Computed values

Calculations on Bi2Ta3S6 (space group No. 193) (r2SCAN structure) with r2SCAN + Boltzmann transport with a constant mean free path (remark: this method missed its lab check) yield an ordinary Hall coefficient for B ∥ a and ωcτ ≪ 1 at 295 K (RH < 0 for electrons) of 9.39 ×10⁻¹⁰ m³/C, a RH (ordinary, B → 0, B ∥ c, T = 295 K, negative if electron-like) of 27.6 ×10⁻¹⁰ m³/C and an ordinary RH at 295 K (low-field limit, directional average, negative if electron-like) of 15.4 ×10⁻¹⁰ m³/C.